Simulation summary

When the reaction cyclo[C(CHCHO)CHCHCHCH]* → cyclo[C(CHCO)CHCHCHCH]* + H* on Rh(100) is calculated with r2SCAN+rVV10//rev-vdW-DF2 (remark: not checked against measurements), the reaction energy (each species adsorbed separately) is -0.11 eV.
When the reaction Ir(acac)* → Ir(CH3C(O)CHC(CH2)O)* + H* on Ir(100) (acac: acetylacetonate) is calculated with rev-vdW-DF2 (remark: this method puts whole depositions too far uphill), the reaction energy (each species adsorbed separately) is -0.50 eV.
When the reaction CH2C(CH)CH* → CH2CCH* + CH* on Al/Ru-terminated RuAl(110) is calculated with r2SCAN+rVV10//rev-vdW-DF2 (remark: not checked against measurements; the slab's lower magnetic state isn't used), the reaction energy (each species adsorbed separately) is -0.81 eV.